Simulation summary

CdCl2-type MgCl2, two-dimensional structure, 3 layers | GLLB-SC | calculated band gap 9.86 eV [measured: bulk MgCl2 (R-3m): band gap 9.2 eV]
SnBiSbTe4 (space group R3m, no. 160), two-dimensional structure, 1 layer | HSE06 | calculated band gap 0.91 eV